DFT results

Compound  Space group  System  Method  Remark  Result
FePd2PtNi4  P4mm  -  EAM (force field)  -  C$_{44}$ 93.72 GPa; ν$_{VRH}$ 0.352; polycrystalline P-wave velocity 4.609 km/s; aggregate shear-wave velocity V$_S$ 2.200 km/s; Debye temperature from elastic constants 318.8 K
ordered Sn$_{0.5}$Si$_{0.5}$O$_2$  No. 4  -  HSE06@PBE  -  theoretical min. direct gap 4.992 eV
SnSi$_3$CGe$_3$  No. 8  -1.5% (001) biaxial strain  DFT (PBEsol)  -  distance from Si to its farthest first-shell neighbor 2.368 Å; perpendicular strain ε$_⊥$ along the (001) normal 1.128 %
MnTe  P63/mmc  -  DFT (PBE)  doubtful  DOS near E$_F$ (about ±0.2 eV) 0.354 states/eV per atom